First-principles data

## a-SiO₂ with an OH site density of 4.1 sites/nm², tricarbonyl(trimethylenemethane)ruthenium adsorbed on a full inhibitor layer of butyltrihydroxysilane (bound by Si(nBu)(OH)3 + H* → SiC4H11O2* + H2O; 2.8 per nm²), less one molecule per cell,, 1.45 nm² supercell
transition-state theory on ωB97M-V//r²SCAN+rVV10 results
remark: not checked against measurements; one patch of a glass that a learned potential made; the slab has a lower form; with estimated vibrations
Arrhenius activation energy Ea,des for desorption of the intact molecule, T = 250 °C: 0.60 eV
log10 of the first-order rate constant for molecular desorption in s⁻¹ at 150 °C: 10.4
log10 of the first-order rate constant for molecular desorption in s⁻¹ at 250 °C: 11.8
log10 of the first-order rate constant for molecular desorption in s⁻¹ at 350 °C: 12.7

## a-Si₃N₄ surface bearing 4.3 NH₂ groups and 4.3 NH groups per nm², tricarbonyl(cycloheptatriene)molybdenum adsorbed on a full inhibitor layer of acetylacetone (enol) (bound by Hacac + NH2* → C5H7O2* + NH3; 3.4 per nm²), 1.16 nm² supercell
transition-state theory on ωB97M-V//r²SCAN+rVV10 results
remark: not checked against measurements; one patch of a glass that a learned potential made; the slab has a lower form; with estimated vibrations
Arrhenius activation energy Ea,des for desorption of the intact molecule, T = 250 °C: 0.57 eV
log10 of the first-order rate constant for molecular desorption in s⁻¹ at 150 °C: 11.2
log10 of the first-order rate constant for molecular desorption in s⁻¹ at 250 °C: 12.5

## bare W(110), dichlorobis(cyclopentadienyl)hafnium adsorbed on a full inhibitor layer of aniline (bound by aniline → C6H6N* + ½ H2; 2.0 per nm²), less one molecule per cell,, 1.48 nm² cell
transition-state theory on rev-vdW-DF2//r²SCAN+rVV10 results
remark: not checked against measurements; with estimated vibrations
Arrhenius activation energy Ea,des for desorption of the intact molecule, T = 250 °C: 1.42 eV
log10 of the first-order rate constant for molecular desorption in s⁻¹ at 150 °C: 1.8
log10 of the first-order rate constant for molecular desorption in s⁻¹ at 250 °C: 5.1
log10 of the first-order rate constant for molecular desorption in s⁻¹ at 350 °C: 7.2